We ran DFT-PBEsol on Mg5S2Se2Te [R3m] and found that its static dielectric constant ε0 is 7.5. When HfScYMgO6 [R3, rhombohedral] (biaxial ε∥ = -1.2%, (0001) plane) is calculated with DFT-PBEsol, the static dielectric constant ε0 is 16.1. We ran DFT-PBEsol on ordered Cs0.5Na0.5S [Imm2, orthorhombic] and found that its static dielectric constant ε0 is 5.6. When Cu2SrSiS4 [I-42m, tetragonal] (+3.6% biaxial strain in (001), no Poisson relaxation) is calculated with DFT (r2SCAN), the static dielectric constant ε0 is 12.7. When CdCs3H5 [I4/mcm, tetragonal] is calculated with DFT-PBEsol, the static dielectric constant ε0 is 9.2. When BaHfS3 [R-3c] is calculated with DFT-PBEsol (remark: doubtful), the static dielectric constant ε0 is 73.6. We ran DFT (r2SCAN) on Sr3AlO4F [I4/mcm] and found that its static dielectric constant ε0 is 17.1. When matlockite-type BaFCl ([001], [110] shear strain component = +2.4%) is calculated with DFT (r2SCAN), the static dielectric constant ε0 is 8.3. When ordered Cs0.5K0.5RbTe [P-3m1, trigonal] is calculated with DFT-PBEsol, the static dielectric constant ε0 is 14.6. When PtK2S2 [Cmc21, orthorhombic] is calculated with DFT-PBEsol, the static dielectric constant ε0 is 9.1. We ran DFT-PBEsol on Zn3Be2Se5 [R3m, rhombohedral] and found that its static dielectric constant ε0 is 9.2. When wurtz-stannite ZnCu2SiS4 (pressure: 2.5 GPa) is calculated with DFT-PBEsol, the static dielectric constant ε0 is 9.5. We ran DFT (r2SCAN) on Ga2TeSSe [Cc] and found that its static dielectric constant ε0 is 8.6. We ran DFT-PBEsol on ZnSrOTe [Cmc21, orthorhombic] and found that its static dielectric constant ε0 is 12.3. When AlGaNAs [Cc, monoclinic] is calculated with DFT-PBEsol (remark: doubtful), the static dielectric constant ε0 is 14.6. When Rh4Sb3AsSe4 [R3, rhombohedral] is calculated with DFT-PBEsol (remark: doubtful), the static dielectric constant ε0 is 29.2.